Computed values

Ir self-diffusion along a Σ5 (310)[001] symmetric tilt GB in face-centered cubic Ir
functional: DFT-PBEsol
remark: the same calculation in r2SCAN missed its lab check
formation energy of an Ir vacancy, E<sub>f</sub>^vac: 1.59 eV
Ir self-interstitial formation energy: 1.73 eV